Compound; Space group; System; Theory; Remark; Result
CH3CH2I(a) → C2H5(a) + I(a) on the Rh(111) surface with a preadsorbed iodine density of 5.0 atoms/nm²; -; lateral cell area: 1.01 nm²; rev-vdW-DF2; not checked against measurements; reaction energy at infinite separation of the adsorbed species -0.34 eV
single Cu adatom at a close-packed step on vicinal Au(100); -; -; RPBE; the same calculation in r2SCAN+rVV10 missed its lab check on barriers; "Ed on the upper terrace (hop mechanism) 0.674 eV; barrier to adatom hopping along the ascending step edge, on the lower terrace side 0.455 eV; descent saddle-point energy for the hop mechanism, relative to the upper-edge adsorption site 0.767 eV; step-edge (Ehrlich–Schwoebel) barrier for interlayer hopping, descent saddle minus terrace saddle 0.078 eV; activation energy for step descent via the exchange mechanism, starting at the upper edge 0.291 eV; additional step-edge barrier for exchange descent, taken as descent saddle energy minus terrace saddle energy -0.398 eV"
monoclinic HfO2; -; La-Cu pair (La_Hf–Cu_i), defect charge -1, electron spin 1/2, point symmetry ~C1; r2SCAN on HSE06 geometries; this charge is never the stable one; "net spin magnetization summed over all Cu sites 0.27 electrons; net spin magnetization summed over all Hf sites 0.35 electrons; net spin magnetization summed over all La sites 0.00 electrons; net spin magnetization summed over all O sites 0.37 electrons"
[Sn(HSO4)(H2O)4]⁺ cation in water; -; "roughly square pyramidal, singlet, ligand bound by 1 sulfuryl O, protonated at sulfuryl O; ligand, in any protonation state: sulfate"; ωB97M-V/SMD//B3LYP-D4 with no outer waters; -; "Sn IAO atomic charge 1.25 e; intrinsic atomic orbital charge on the hydrogen sulfate ligand -0.83 e; IAO group charge averaged over the water ligands 0.14 e; most positive H atomic charge (IAO) 0.444 e"
Pd monomer on the bare TiN(111) surface with Ti termination; -; -; rev-vdW-DF2; "the same calculation in r2SCAN+rVV10 missed its lab check on metal adatoms; the program warned about an electronic state"; ΔE_ads from the free atom (negative = exothermic) -4.763 eV
an extra Ca atom in amorphous LaAlO3; -; charge +2, mean over cells; DD-PBE0 on r2SCAN geometries; "not checked against measurements; a learned potential made the glass"; barrier to diffuse 10 Å from its lowest-energy site 2.99 eV
ferroelectric LiNbO3; R3c; vanadium (V, which isn't a vacancy) on Nb's site; HSE06; "less sure for a partly filled d or f shell; a charge may not be stable; the carriers may be the host's own; the host's gap is unsure; this method missed its lab check"; "(4+/3+) CTL above the VBM 1.29 eV; (4+/3+) CTL below the CBM 3.84 eV; (3+/2+) CTL above the VBM 1.29 eV; (3+/2+) CTL below the CBM 3.84 eV"
a-SiO2 surface at a coverage of 4.1 OH/nm²; -; "band of the Si-O stretch of OH bonded to Si (mixed with the motion of the slab's own bonds; one mode per cell) at the reacting site after the step O-H* + (O)2Hf(C5H5)(NMe2)* → (O)3Hf(C5H5)* + HNMe2 (earlier: HfCp(NMe2)3 binds at O-H and loses NMe2 as HNMe2, then the grafted group loses NMe2 as HNMe2 to another O-H), A_cell = 1.5 nm²"; r2SCAN+rVV10; "not checked against measurements; one small patch, and a learned potential made the glass; the product may have lower forms"; per-cell infrared absorption intensity for light polarized normal to the surface 0.3 km/mol
GaAs; -; As-Mg pair (As_Ga–Mg_Ga), ground-state structure at each charge state q; r2SCAN; -; "defect relaxation volume in charge state +1 at EF = E_VBM 12.2 Å3; relaxation volume ΔV_rel of the +1 charge state, Fermi energy at the conduction band edge 30.0 Å3; lower bound over defect orientations of the formation energy change per unit tensile biaxial strain in the (001) plane, charge +1, Fermi level at VBM -68 meV/%; maximum dE_f/dε over defect orientations for biaxial tensile strain in the (001) plane, q = +1, EF at the VBM -61 meV/%; lowest slope of formation energy vs. tensile strain among defect orientations, uniaxial stress along [110], charge +1, Fermi level at the valence band maximum -33 meV/%; upper limit over orientations of the formation energy vs. tensile strain slope, uniaxial stress along [110], charge +1, Fermi energy at the valence band edge -29 meV/%"
the reaction MoCl5* → MoCl4* + Cl* on Mo(321) precovered with 10.8 NH per nm²; -; 1.11 nm² cell; harmonic transition-state theory on r2SCAN+rVV10//rev-vdW-DF2; "the same calculation in rev-vdW-DF2 missed its lab check on clean surfaces' barriers; the saddle has no imaginary mode on a rigid slab; the layer rearranges into a higher form than its reference, and a lower one may exist; may be too fast, as any rise to the separated fragments isn't counted"; log10 of the reactive uptake coefficient at 300 °C, excluding site blocking by the layer 0.0
bare W(110); -; ordered monolayer of the carboxylic acid C13H23F3O2 (R-COOH → RCOO* + ½ H2, R = 12,12,12-trifluorododecyl); optB88-vdW on rev-vdW-DF2 geometries; "not checked against measurements; a small difference, which magnifies errors; at one density or more, a carboxylate has bent over, and binds through its carbon too"; "differential reaction energy per molecule from 3.54 to 4.04 molecules/nm² (negative = favorable) -2.5 eV; differential reaction energy per molecule from 4.04 to 4.72 molecules/nm² (negative = favorable) -4.0 eV"
dissociation step *Hf(CH2)(CH3) → *Hf(CH3) + *CH2 on the (100) facet of HfN terminated by both Hf and N; -; -; optB88-vdW//rev-vdW-DF2; this method puts whole depositions too far uphill; reaction energy at infinite separation of the adsorbed species 1.47 eV
clean m-ZrO2(-111); -; "surface Zr atom (bonded to 6 O, and to Co of the adsorbate; 1.1 Å below the adsorbate-free surface's top heavy atom) beside intact adsorbed CoCp(CO)2, coverage = 0.75/nm2"; r2SCAN ΔSCF on r2SCAN+rVV10 geometries; "its lab check passed, but had no case like this; less sure, as electrons probably drifted into a level that the hole pulls down; less sure for a transition metal in a compound"; "XPS chemical shift of Zr 3d5/2 from the substrate component -0.04 eV; ΔBE_final(Zr 3d5/2) vs. substrate peak -0.12 eV"
In vacancy near the heterointerface of In0.5Ga0.5As grown pseudomorphically on InP(001); -; depth 8.1 Å in In0.5Ga0.5As from interface 1, 4 As nearest neighbours; HISS; "one site in one model; the same calculation in HSE06 missed its lab check"; defect effective U parameter centered on charge state -2 0.27 eV
amorphous In-Zn-O with In:Zn = 1:1; -; "In atom (with a share of the trapped electrons; neighbours O at 2.11, 2.22, 2.27 and 2.34 Å; nearest metal Zn at 2.57 Å; 1.97 Å from the defect) at an O vacancy with one H 2.0 Å away (charge -1; as H on metal; the missing O was bonded to 3 In and 1 Zn; the metals nearest to the vacant site are Zn at 1.5 Å, In at 2.0 Å, In at 2.3 Å, In at 2.8 Å and In at 3.0 Å)"; HSE06 ΔSCF on r2SCAN geometries; "not checked against measurements; a learned potential made the glass; it may ionize in a larger cell; metals trap two of the electrons, and in HSE06 such forms are almost never as stable as charge +1; without the cell's charged background, about 0.2 eV higher per unit of positive charge"; XPS chemical shift ΔEb of the In 3d level relative to its mean in the defect-free film -0.54 eV
polar Pca2_1 Hf0.5Zr0.5O2(001) slab between the N faces of two TiN(111) electrodes shorted together; -; 8 cation planes thick, ordered alloy, rock-salt TiN strained to fit the film, abrupt single-domain model, polarization counted from cubic fluorite, with 1/2 O added for each outermost cation at its top interface, polarized toward the top interface, planes counted from the interface that the polarization points away from; r2SCAN+rVV10; "not checked against measurements; an electrode reconstructed"; "average cation charge from Bader analysis in cation layer 1 2.62 e; average cation charge from Bader analysis in cation layer 2 2.67 e; average cation charge from Bader analysis in cation layer 3 2.67 e; average cation charge from Bader analysis in cation layer 4 2.67 e; average cation charge from Bader analysis in cation layer 5 2.67 e; average cation charge from Bader analysis in cation layer 6 2.67 e"
cubic NbC; Fm-3m; Cl interstitial defect (Cl_i), preferred site, Cl chemical potential from Cl2(g); r2SCAN+rVV10 on rescaled r2SCAN geometries; "not checked against measurements; the defect's cell may have distorted, which slightly raises its energy; the small cell strains the interstitial, raising its energy"; "E_sol (no ZPE) 6.53 eV; dissolution energy with r2SCAN zero-point correction 6.57 eV"
polar orthorhombic (Pca21) ZrO2 with Nd on 6.25% of the cation sites and compensating vacancies on 1.56% of the O sites; -; (111) film at +2% biaxial strain, one quasi-random Zr30Nd2O63 cell, lowest unconstrained path found for polarization reversal in 32 formula units; HSE06 on r2SCAN+rVV10 geometries; "the saddle is unconfirmed; 4f levels left out"; calculated electronic band gap (at the transition state) 4.88 eV
clean Ru(0001) surface; -; "C atom (bonded to 3 H and C; one of 3 alike) of intact adsorbed tBuCOOH, coverage = 0.99/nm2"; RPBE ΔSCF on r2SCAN+rVV10 geometries; "not checked against measurements; the hole is probably overscreened in this small cell; a charge-transfer final state, so the main line may lie higher"; core-level C 1s binding-energy shift (relative to C bonded to 3 H and C in gaseous tBuCOOH, a mean over 3 such atoms, after adding the adsorbate-free surface's work function) -0.05 eV
β-Si3N4(0001) with 6.0 F and 6.0 NH per nm²; -; etch step (*N)2(*NH)SiF + H2O(g) → (*N)(*NH)SiF(OH) + *NH (H2O breaking the Si-N back bond (to *N)), 1.50 nm² cell; transition-state theory on HSE06-D3(BJ)//r2SCAN+rVV10 with a CCSD(T) cluster correction; r2SCAN+rVV10 missed its lab check on barriers; "log10 reaction rate (s⁻¹ per free site, from gas, 1 Torr, 25 °C) -24.6; log10 reaction rate (s⁻¹ per free site, from gas, 1 Torr, 250 °C) -13.5; log10 reaction rate (s⁻¹ per free site, from gas, 1 Torr, 600 °C) -7.4; log10 k (k in s⁻¹, reaction from the adsorbed state, 25 °C) -20.5; log10 k (k in s⁻¹, reaction from the adsorbed state, 250 °C) -7.3; log10 k (k in s⁻¹, reaction from the adsorbed state, 600 °C) -0.2"
amorphous Ga-Zn-O with Ga:Zn = 1:1; -; "Zn atom (bonded to 4 O; 2.68 Å from the defect) at an O vacancy holding one H (charge -1; as H on metal; the missing O was bonded to 1 Ga and 3 Zn; nearest metals Ga at 1.8 Å, Zn at 2.6 Å, Zn at 2.6 Å, Zn at 2.7 Å and Ga at 2.8 Å)"; r2SCAN; "such values missed their lab check; a learned potential made the glass; metals trap two of the electrons; includes a lasting rearrangement of the glass"; "C_Q (e²qQ/h) of ⁶⁷Zn 30.7 MHz; asymmetry parameter of the nuclear quadrupole interaction 0.68"
bixbyite In2O3; -; Mg-Si pair (Mg_In–Si_In), charge 0, C1 symmetry, local vibrational mode: the 2nd highest of 6 found about its light atoms, mainly a stretch of O-Si; PBEsol at r2SCAN's lattice; "its lab check passed, but had no case like this; the structure may be metastable in r2SCAN; further local modes may be missing"; harmonic vibrational frequency 721 cm-1
TS(WOF4 + Si2Cl6 → WO(SiCl3)F3 + SiCl3F, gas-phase silylation); -; singlet pathway; ωB97X-D3(BJ); -; "Si···F separation in the nascent bond 1.69 Å; MBO(Si···F) for the bond being formed 0.79"
Si(111), with one Cl on each top Si atom; -; "surface Si atom (bonded to 3 Si, and to F of the adsorbate; 1.3 Å below the adsorbate-free surface's top heavy atom) beside reacted XeF2 (split into Xe (with no bond to the surface) and 2 × F (on Si)), coverage 0.87 per nm²"; r2SCAN+rVV10; other products may be lower; "bond distance R(Si–Si) 2.37 Å; interatomic distance of the Si-F bond (substrate to adsorbate) 1.61 Å"
cubic Ga7AlAs8; F-43m; Ga-site La (La_Ga), ordered-alloy cell, site 4a, As coordination number 4, mean distance to these As atoms 2.46 Å, with elemental reference states as the atomic chemical potentials; rev-vdW-DF2 with HSE06 band edges; "not converged with the cell's size; not checked against measurements"; "midgap formation energy 0.35 eV; most stable charge state with the Fermi level at midgap 0.00 e"
the gas-phase abstraction Ru(acac)2(CO)2 + OH → Ru(CH3C(O)CHC(CH2)O)(acac)(CO)2 + H2O; -; acac: acetylacetonate; PW6B95-D3(BJ)//ωB97X-D3(BJ); the same calculation in ωB97M-V missed its lab check on activation energies; enthalpy of the doublet transition state relative to the separated reactants at 298 K -19.1 kJ/mol
orthorhombic PdSi; Pnma; MnP structure with b < a < c, under uniaxial tensile stress in the [010] direction; r2SCAN; -; "energy relative to the unstrained structure at 1% tensile strain 0.4 meV per atom; energy relative to the unstrained structure at 2.5% tensile strain 2.6 meV per atom; energy relative to the unstrained structure at 5% tensile strain 10.7 meV per atom; energy relative to the unstrained structure at 7.5% tensile strain 24.4 meV per atom; energy relative to the unstrained structure at 10% tensile strain 42.8 meV per atom; energy relative to the unstrained structure at 12.5% tensile strain 65.9 meV per atom"
Ta; Im-3m; randomly placed Ga atoms on Ta sites, 12.0 per 100 lattice sites; r2SCAN on PBEsol geometries; -; "approximate relative contribution of tantalum to the PDOS at EF 98 %; approximate relative contribution of gallium to the PDOS at EF 2 %"
2H-phase WSe2 (P63/mmc) with 2.08% S-for-Se substitution (dopant concentration 6.7×10²⁰ cm⁻³); -; layered bulk crystal, periodic neutral dopants, pristine r2SCAN+rVV10 cell, no SOC; HSE06 on r2SCAN+rVV10 geometries; not checked against measurements; "separation above the conduction band edge of the valley at 0.25 of the way from K to H, undoped host 0.256 eV; doping-induced change in the energy of the electron valley at 0.25 along the K→H line above the conduction band edge -0.020 eV; depth of the valence valley at K below the valence band edge in the undoped host 0.190 eV; change in the K-point valence valley depth below the VBM due to doping 0.012 eV"
gaseous ScCp2(SH); -; name: bis(cyclopentadienyl)(sulfanyl)scandium; PBE0-D3(BJ)//ωB97X-D3(BJ); not checked against measurements; "VIE 8.22 eV; adiabatic ionisation potential (AIP) 7.66 eV; vertical electron affinity 0.33 eV; EA (adiabatic) 0.57 eV; vertical photodetachment energy of the anion 0.59 eV"
cubic RuAl; Pm-3m; antimony atoms randomly occupying aluminum lattice sites, Al-site fraction 12%, overall site fraction 6.1/100, no phonons, direction-averaged; LDA + Kubo-Greenwood on PBEsol geometries; the extrapolation to zero broadening is over 20% unsure; "residual resistivity ρ0 3.1 micro-ohm cm; residual electrical resistivity normalized by defect concentration 0.51 μΩ cm per % of sites"
TS of the protolysis GeH(OH)3(g) + H2O(g) → Ge(OH)4(g) + H2(g); -; singlet pathway; ωB97X-D3(BJ); -; "magnitude of the imaginary vibrational frequency 1364 cm-1; length of the additional Ge-H bond between the two reactants 1.91 Å; Mayer bond order of the extra germanium–hydrogen bond connecting the two reactant fragments 0.17; sum of Hirshfeld atomic charges Σq over the fragment from reactant 1 0.02 e"